First-principles data

Formula; Space group; Case; Method; Remark; Highest optical phonon frequency at Γ [1/cm]
AlNi6Zr; P4/mmm, no. 123; at a pressure of 16 GPa; MACE-MPA-0 (machine-learned potential); without LO-TO splitting; 353